Calculated properties

formula; symmetry; case; method; remark; result
Nb; Im-3m; free-standing 3.99 nm thick (110) film, 17 atomic layers, 300 K, current along [001]; RPBE on rescaled r2SCAN geometries; "not checked against measurements; a lower magnetic state may have been missed"; "ballistic conductance per unit width at E − EF = -0.2 eV 96.4 G₀/nm; ballistic conductance per unit width at E − EF = -0.1 eV 94.1 G₀/nm; ballistic conductance per unit width at E − EF = +0.1 eV 82.7 G₀/nm; ballistic conductance per unit width at E − EF = +0.2 eV 76.1 G₀/nm"
cubic yttria; Ia-3, no. 206; Zr_Y–Oᵢ pair, charge +1, on the Y site with 6 O at 2.25 to 2.33 Å; DFT (r2SCAN); such values missed their lab check; "initial-state ΔBE(O 1s) vs. defect-free crystal (single atom at r = 1.1 Å from defect center) 3.06 eV; initial-state ΔBE(O 1s) vs. defect-free crystal (single atom at r = 1.5 Å from defect center) 2.93 eV; initial-state ΔBE(O 1s) vs. defect-free crystal (single atom at r = 2.2 Å from defect center) 0.49 eV; O 1s binding energy shift from the defect-free crystal in the initial-state approximation, for one atom 2.3 Å from the defect centre (lower value of 2 site types at this distance) 0.44 eV; O 1s BE shift vs. defect-free bulk in the initial-state approximation (single atom 2.3 Å from the defect centre, higher-valued of 2 environments at this distance) 0.60 eV; initial-state ΔBE(O 1s) vs. defect-free crystal (single atom at r = 2.9 Å from defect center) 0.52 eV"
gas-phase dissociative electron attachment e⁻ + MgPhCl → MgPh⁻ + Cl; -; -; B2GP-PLYP-D3(BJ)//ωB97X-D3(BJ); not checked against measurements; thermodynamic threshold energy at 0 K 3.69 eV
aqueous H₂O₂ etch step on an oxidized Nb nitride surface (cluster NbO(OH)₂-NHNbO(OH)₂, Nb-N bond broken, O-O bond kept); -; 3 further explicit waters, etchant at 1 mol/L, a path on which the metal first binds the new group; ωB97M-V/SMD//B3LYP-D4; "this method missed its lab check; in ωB97M-V/SMD it lies below a neighboring minimum, so is no barrier from that side; includes the metal's uptake of water; the metal may hold too few waters; forms with a further bridge, which can be much lower, were left out"; first transition-state free energy referenced to the reactants at infinite separation (niobium–oxygen bond formation, 25 °C) -66.6 kJ/mol
gaseous BMe3(OMe2); -; name: (dimethyl ether)trimethylboron; binary-encounter-Bethe (BEB) theory on G0W0 levels//ωB97X-D3(BJ); not checked against measurements; "total electron-impact ionization cross section at 100 eV 19.7 Å²; total electron-impact ionization cross section at 200 eV 15.5 Å²; total electron-impact ionization cross section at 500 eV 9.07 Å²; total electron-impact ionization cross section at 1000 eV 5.48 Å²"
iridium (100) surface, bare before adsorption, with 6.8 × 10¹⁴ S atoms/cm² adsorbed; -; removal of one surface atom as Ir(g), 1.18 nm² cell; RPBE//r2SCAN+rVV10; "not checked against measurements; an upper bound"; ΔE_removal at the most favorable site found, with any ligands drawn from the surface 7.01 eV
bare Rh(111); -; "band of the C-H stretch of CH3 bonded to two Rh (the higher in wavenumber of 2 such; one mode per cell) at the reacting site after the step AlMe3 → AlMe2* + Me*, 1.0 nm² cell"; r2SCAN+rVV10; "not checked against measurements; the product may have lower forms"; per-cell infrared absorption intensity for light polarized normal to the surface 3.7 km/mol
amorphous GaZnO_x (Ga/Zn = 1/5); -; "O atom (neighbours Zn at 1.97 Å (which has 3 O), Zn at 1.98 Å (4 O), Zn at 1.98 Å (3 O), Zn at 1.98 Å (4 O); 2.65 Å from the defect) at an O vacancy (charge 0; the missing O was bonded to 4 Zn; nearest metals Zn at 1.5 Å, Zn at 1.8 Å, Zn at 1.9 Å, Zn at 2.5 Å and Zn at 3.3 Å)"; LAK ΔSCF on r2SCAN geometries; "not checked against measurements; a learned potential made the glass"; core-electron binding energy shift ΔCEBE of O 1s from the O mean in the defect-free film -0.18 eV
HfZrO4; Pc; Al on Zr's site next to La on Zr's site, polar orthorhombic phase, Hf and Zr in alternate (001) planes, charge -2; DFT (r2SCAN); such values missed their lab check; initial-state ΔBE(O 1s) vs. defect-free crystal (single atom at r = 4.1 Å from defect center) -0.59 eV
Si–Si bond cleavage in SiH(OH)₂-SiH₃ (a cluster model of silicon) via acid hydrolysis with aqueous H₃O⁺; -; 3 further explicit waters, etchant at 1 mol/L, direct path with no adduct; r2SCAN-D4/SMD//B3LYP-D4; "this method missed its lab check; the change with temperature is unreliable; probably too high, as the hydronium must stay beside the bond"; "log10 of the Eyring rate constant per bond (s⁻¹) at 80 °C and 1 M etchant -8.9; log10 of the Eyring rate constant per bond (s⁻¹) at 160 °C and 1 M etchant -6.7"
P21/c monoclinic phase of HfO₂ with Ca dopants on 6.25% of cation sites and Nb co-dopants on 12.5%; -; stress-free, one quasi-random Hf26Nb4Ca2O64 cell; r2SCAN+rVV10; -; "ECN(Nb) 6.2; average bond length of Nb 2.029 Å; ECN(Hf) 6.7; average bond length of Hf 2.125 Å; ECN(Ca) 6.8; average bond length of Ca 2.284 Å"
monoclinic hafnia; P2₁/c, no. 14; Al_Hf–Sn_Hf pair, charge 0, spin 1/2, about C1 symmetry, nucleus: O with 1 Al at 1.93 Å and 2 Hf at 2.02 to 2.04 Å, 2.63 Å from the atom with the most spin; r2SCAN on HSE06 geometries; "a lower, rearranged state exists; in a test radical the isotropic part was over 25% off the all-electron value"; "Fermi contact hyperfine coupling a_iso of ¹⁷O -5.77 MHz; axial component of the ¹⁷O hyperfine tensor, (A∥ − A_iso)/2 -7.57 MHz"